{"compound": "elementary step CHC* → CH* + C* on CoSi2(111) with Si termination", "method": "harmonic transition-state theory on optB88-vdW//rev-vdW-DF2", "remark": "the same calculation in rev-vdW-DF2 missed its lab check on barriers; the surface itself rearranges", "log10 of the backward rate constant in s⁻¹ (300 °C, per site at unit coverages)": 9.7}
{"compound": "Al(CH3)2ClF* + TiF3* ⟶ Ti(CH3)F3* + Al(CH3)ClF* step at the Al-terminated γ-TiAl (110) slab", "method": "harmonic transition-state theory on RPBE//rev-vdW-DF2", "remark": "the saddle is only one stage's, and another may be higher; the barrier may be too low, as DFT didn't follow the whole path; DFT didn't follow the whole path", "log10 of the backward rate constant in s⁻¹ (300 °C, per site at unit coverages)": 1.9}